DFT results

Formula  Functional  Remark  Au_Cu–V_Cu pair migration barrier [eV]
Au diffusion in fcc Cu (bulk)  RPBE  the same calculation in r2SCAN missed its lab check  0.70